Simulation summary

With Hartree-Fock, we obtain for LiScNiSi (space group F-43m) a G_Hill of 66.27 GPa, a Young's modulus (Voigt–Reuss–Hill average) of 161.7 GPa, a C11 of 150.1 GPa, a C12 of 69.49 GPa, a C44 of 92.51 GPa and a VRH Poisson's ratio of 0.220. With PET-OMat-S (machine-learned potential), we obtain for Co3Cd2B2 (space group Cmmm) a G_Hill of 54.96 GPa, a Young's modulus (Voigt–Reuss–Hill average) of 144.3 GPa, a VRH Poisson's ratio of 0.312, a longitudinal sound speed in the polycrystalline material of 4.880 km/s, a transverse acoustic velocity v_T in polycrystalline form of 2.550 km/s and a θ_D^el of 372.2 K. With EAM (force field), we obtain for CuTaAl6 (space group P4/mmm) a G_Hill of 25.01 GPa, a Young's modulus (Voigt–Reuss–Hill average) of 68.47 GPa, a C11 of 105.5 GPa, a C12 of 94.61 GPa, a C13 of 74.99 GPa and a C33 of 93.36 GPa. Calculations on ordered In0.2Sc0.2Al0.6N (space group R3m) with PET-MAD-S 1.6 (machine-learned potential) yield a G_Hill of 74.58 GPa, a Young's modulus (Voigt–Reuss–Hill average) of 195.4 GPa, a C11 of 308.1 GPa, a C12 of 108.8 GPa, a C13 of 82.69 GPa and a C33 of 383.7 GPa. With PET-OMat-S (machine-learned potential), we obtain for Ti3VO6 (space group R3) a G_Hill of 68.42 GPa, a Young's modulus (Voigt–Reuss–Hill average) of 182.9 GPa, a highest Γ-point phonon frequency of the simulation cell of 523.9 cm-1, a mixing enthalpy with respect to R-3c V2O3 and R-3c Ti2O3 of -40.14 meV atom⁻¹, a VRH Poisson's ratio of 0.337 and a longitudinal sound speed in the polycrystalline material of 7.857 km/s. Calculations on Zr3PtS4Se2Te2 (space group P1) with rVV10 yield a G_Hill of 15.20 GPa, a Young's modulus (Voigt–Reuss–Hill average) of 39.28 GPa and a VRH Poisson's ratio of 0.292. With PET-OMat-S (machine-learned potential), we obtain for Fe8Co2InSn (space group I4/mmm) a G_Hill of 60.62 GPa, a Young's modulus (Voigt–Reuss–Hill average) of 150.2 GPa, a C11 of 198.1 GPa, a C12 of 28.12 GPa, a C13 of 72.43 GPa and a C33 of 124.7 GPa. With GGA-PBEsol, we obtain for In4AlPAs4 (space group Imm2) a G_Hill of 29.43 GPa, a Young's modulus (Voigt–Reuss–Hill average) of 75.99 GPa, a VRH Poisson's ratio of 0.291, an estimated Vickers hardness (empirical correlation) of 4.444 GPa, a longitudinal sound speed in the polycrystalline material of 4.411 km/s and a transverse acoustic velocity v_T in polycrystalline form of 2.394 km/s. With GGA-PBEsol, we obtain for KPtO6I (space group P312) a G_Hill of 26.98 GPa, a Young's modulus (Voigt–Reuss–Hill average) of 69.87 GPa, a C11 of 172.8 GPa, a C12 of 87.58 GPa and a C13 of 20.50 GPa. Calculations on Ba2SrS3 (space group Immm) with PET-OMAD-S (machine-learned potential) yield a G_Hill of 26.10 GPa, a Young's modulus (Voigt–Reuss–Hill average) of 66.14 GPa, a VRH Poisson's ratio of 0.267, a longitudinal sound speed in the polycrystalline material of 4.417 km/s, a transverse acoustic velocity v_T in polycrystalline form of 2.490 km/s and a θ_D^el of 265.0 K. With MACE-MPA-0+D3(BJ) (machine-learned potential), we obtain for Sr2ScNbO6 (space group Fm-3m) a G_Hill of 90.00 GPa, a Young's modulus (Voigt–Reuss–Hill average) of 225.4 GPa, a C11 of 300.2 GPa, a C12 of 77.52 GPa, a C44 of 78.03 GPa and a VRH Poisson's ratio of 0.252. With PET-OMAD-S (machine-learned potential), we obtain for Ti5AlC2 (space group P-6m2) a G_Hill of 78.40 GPa, a Young's modulus (Voigt–Reuss–Hill average) of 195.1 GPa, a C11 of 264.6 GPa, a C12 of 80.60 GPa, a C13 of 61.72 GPa and a C33 of 215.3 GPa. Calculations on Li2ZnPbO4 (space group I-42m) with SevenNet-0 (machine-learned potential) yield a G_Hill of 27.09 GPa, a Young's modulus (Voigt–Reuss–Hill average) of 71.92 GPa, a C11 of 102.8 GPa, a C12 of 71.42 GPa, a C13 of 58.59 GPa and a C33 of 69.45 GPa. Calculations on Ba2HgO2Cl2 (space group C2/m) with GGA-PBEsol yield a G_Hill of 14.27 GPa, a Young's modulus (Voigt–Reuss–Hill average) of 38.30 GPa, a VRH Poisson's ratio of 0.342, a longitudinal sound speed in the polycrystalline material of 3.223 km/s and a transverse acoustic velocity v_T in polycrystalline form of 1.581 km/s. With GGA-PBEsol, we obtain for Sr5BaO6 (space group C2/m) a G_Hill of 54.00 GPa, a Young's modulus (Voigt–Reuss–Hill average) of 135.0 GPa, a VRH Poisson's ratio of 0.250, a longitudinal sound speed in the polycrystalline material of 5.515 km/s and a transverse acoustic velocity v_T in polycrystalline form of 3.184 km/s. Calculations on NbMnRuIr (space group F-43m) with PET-OMat-S (machine-learned potential) yield a G_Hill of 89.12 GPa, a Young's modulus (Voigt–Reuss–Hill average) of 237.6 GPa, a C11 of 307.4 GPa, a C12 of 201.9 GPa, a C44 of 126.6 GPa and a VRH Poisson's ratio of 0.333. With PET-MAD-S 1.6 (machine-learned potential), we obtain for CdZn2S2Te (space group Imm2) a G_Hill of 23.99 GPa, a Young's modulus (Voigt–Reuss–Hill average) of 63.34 GPa, a VRH Poisson's ratio of 0.320, a longitudinal sound speed in the polycrystalline material of 4.272 km/s, a transverse acoustic velocity v_T in polycrystalline form of 2.196 km/s and a θ_D^el of 253.1 K. With GGA-PBEsol, we obtain for Pb2CdSnSe4 (space group P2/m) a G_Hill of 25.19 GPa, a Young's modulus (Voigt–Reuss–Hill average) of 65.90 GPa, a VRH Poisson's ratio of 0.308, a longitudinal sound speed in the polycrystalline material of 3.458 km/s, a transverse acoustic velocity v_T in polycrystalline form of 1.822 km/s and a θ_D^el of 203.9 K. With PET-OMat-S (machine-learned potential), we obtain for ordered HgSe0.75Te0.25 (space group Pmm2) a G_Hill of 14.30 GPa, a Young's modulus (Voigt–Reuss–Hill average) of 38.28 GPa, a VRH Poisson's ratio of 0.339, a longitudinal sound speed in the polycrystalline material of 2.795 km/s, a transverse acoustic velocity v_T in polycrystalline form of 1.381 km/s and a θ_D^el of 144.9 K. With PET-OMAD-S (machine-learned potential), we obtain for ordered InP0.25Sb0.75 (space group R3m) a G_Hill of 20.51 GPa, a Young's modulus (Voigt–Reuss–Hill average) of 53.46 GPa, a C11 of 75.93 GPa, a C12 of 30.37 GPa, a C13 of 27.86 GPa and a C33 of 83.84 GPa. With PET-OMat-S (machine-learned potential), we obtain for ordered Li0.5Na0.5Al0.5Ga0.5S2 (space group I-4) a G_Hill of 16.40 GPa, a Young's modulus (Voigt–Reuss–Hill average) of 43.33 GPa, a C11 of 66.59 GPa, a C12 of 27.40 GPa, a C13 of 34.78 GPa and a C33 of 42.45 GPa. With rigid-ion Morse (force field), we obtain for ZrGeO4 (space group I-4m2) (remark: doubtful: it relaxed to a cell whose proportions differ from the given one's by over 8%) a G_Hill of 82.69 GPa, a Young's modulus (Voigt–Reuss–Hill average) of 220.1 GPa, a C11 of 437.2 GPa, a C12 of 125.3 GPa, a C13 of 143.6 GPa and a C33 of 285.5 GPa. Calculations on ordered Cd0.8Hg0.2S (space group I-4m2) with PET-OMat-S (machine-learned potential) yield a G_Hill of 17.82 GPa, a Young's modulus (Voigt–Reuss–Hill average) of 48.03 GPa, a C11 of 82.28 GPa, a C12 of 29.90 GPa, a C13 of 45.76 GPa and a C33 of 65.70 GPa. With MACE-MPA-0 (machine-learned potential), we obtain for TiMnIrNi (space group Pmmm) (remark: not the ground state) a G_Hill of 95.45 GPa, a Young's modulus (Voigt–Reuss–Hill average) of 244.8 GPa, a VRH Poisson's ratio of 0.282, a longitudinal sound speed in the polycrystalline material of 5.383 km/s, a transverse acoustic velocity v_T in polycrystalline form of 2.965 km/s and a θ_D^el of 412.9 K.